Computed values

VP2O6 (C2/c)
functional: r²SCAN
bulk modulus K: 89 GPa

NbMnSi (P-62m)
functional: r²SCAN
E_form: -0.60 eV per atom

SrSc4Ru3Sb (P4/nmm)
functional: r²SCAN
cell volume per atom: 21.0 Å^3/atom

Ti2CdN (P4/nmm)
functional: a learned potential, on a structure that the potential relaxed and DFT didn't
MLIP-relaxed volume (no DFT relaxation): 14.04 Å^3/atom
MLFF formation energy E_form of the MLFF-optimised structure without DFT re-optimisation: -0.961 eV per atom
ML-potential decomposition energy (negative if stable, structure relaxed by the potential and not by DFT): 67 meV per atom

γ-Mg2SiO4(310) slab
functional: r²SCAN
surface formation energy: 1.81 J/m²

SrSiP2 (P212121)
functional: r2SCANh
computed band gap E_g: 2.43 eV

Ti4TaC3N2 (I4/mmm)
functional: r²SCAN
magnetization M: 0.00 μB/atom

NdTaO4 (P21/c)
functional: r²SCAN
weighted surface energy of the Wulff shape: 0.90 J/m²
percentage area of the main crystallographic form in the equilibrium habit: 39 %
flatness of the equilibrium crystal habit: 1.09
elongation of the equilibrium crystal shape: 1.02
sphericity Ψ of the equilibrium particle shape: 0.89
E_f of a 5 nm nanoparticle: -3.372 eV per atom

TiTa6V12WS38(0001) slab (P3)
functional: RPBE
remark: relaxed again into space group P-3
DFT (RPBE) adsorption energy for C*: 3.64 eV

La4Ge4O5N6 (P213)
functional: GGA-PBEsol
ρ: 5.81 g cm⁻³
formation energy ΔE_cp relative to the most competing phases: 94 meV per atom

MgBe4Se3S2 (Cmc21)
functional: r2SCAN+rVV10
ρ: 3.43 g cm⁻³
atomisation energy per atom: 4.27 eV per atom

V3F14 (P21/c)
functional: HSE
computed smallest direct gap: 2.81 eV

NbCu3Po4 (P-43m)
functional: r2SCAN+rVV10
ρ: 8.46 g cm⁻³
atomisation energy per atom: 3.70 eV per atom

ZrCuSn (P63/mmc)
functional: r²SCAN
magnetization M: 0.00 μB/atom

Sr4LaAsSe4 (P42/m)
functional: HSE
computed smallest direct gap: 1.29 eV
computed band gap including spin-orbit coupling: 1.26 eV

CuMoO4-III (P-1)
functional: r2SCAN+U
modulus of rigidity: 54 GPa
modulus of elasticity in tension: 138 GPa